Crystal & Space group & Functional & N(E) within ~0.2 eV of E$_{F}$ [states/eV per atom] & Average electron speed at the Fermi level [10⁵ m/s] \\
\hline
NaGaSeTe & P4mm, tetragonal & r2SCAN meta-GGA & 0.315 & 8.143 \\